Calculated properties

r2SCAN+rVV10 gives ZrHoSb (No. 139) a ħω_p of 3.33 eV, a Fermi-surface rms average of v$_{F}$ of 3.33 ×10⁵ m/s, a ρ$_{0}$ × λ of 16.6 ×10⁻¹⁶ Ω m², an ω$_{p}$,min of 2.68 eV, a max. plasma freq. of 3.61 eV and a resistivity scaling figure of merit ρλ for the best axis of 14.3 ×10⁻¹⁶ Ω m².

r2SCAN+U gives Na2CuMnF8 (C2/m) a single-crystal elastic constant C44 of 43.1 GPa, a single-crystal elastic constant C55 of 3.4 GPa, a single-crystal elastic constant C66 of 4.5 GPa, a single-crystal elastic constant C15 of 2.7 GPa, a single-crystal elastic constant C25 of 0.5 GPa and a single-crystal elastic constant C35 of 4.5 GPa.

r2SCAN+rVV10 shifted to the HSE06 gap predicts that K3ReS4 (Cmc21) has a calculated E$_{onset}$ − E$_{g}$ of 0.12 eV, an optical absorption edge at 10 μm⁻¹ (direct transitions only) of 1.91 eV, a 589 nm absorption coefficient due to k-conserving transitions of 18 per μm and an ideal solar cell efficiency η (thickness L = 0.5 μm, direct absorption) of 21.7 %.

r2SCAN gives TiLaSbO$_{6}$ (No. 33) a hole effective mass along a of 3.6 m0, a m$_{h}$* (∥ c) of 5.0 m0 and a hole effective mass along the b axis of 11 m0.

r2SCAN predicts that Ga$_{2}$In$_{4}$Sr$_{3}$ (No. 12) has a density of states at the Fermi energy of 0.33 per eV per atom.

r2SCAN predicts that Cu$_{2}$Pt$_{3}$Pd (No. 164) has an occupation n_4d per Pd atom of 9.2, a centre of gravity of the occupied Pd 4d states with respect to the Fermi energy of -2.58 eV, an occupation n_5d per Pt atom of 9.0, a centre of gravity of the occupied Pt 5d states with respect to the Fermi energy of -3.34 eV, an occupation n_3d per Cu atom of 9.8 and a centre of gravity of the occupied Cu 3d states with respect to the Fermi energy of -2.27 eV.

HSE06 predicts that LiInSi2O6 (C2/c) has a calculated band gap of 5.69 eV.

r2SCAN gives Tm$_{2}$O$_{2}$Se (No. 164) a m$_{e}$* (DOS) of 1.1 m0, a N$_{C}$ (300 K) of 2.8e+19 cm^-3, a gap to the next-higher conduction band of 1.78 eV, a hole effective mass m$_{h}$* of 0.73 m0, a m$_{dh}$* of 2.0 m0 and an effective density of states in the valence band at 300 K of 7e+19 cm^-3.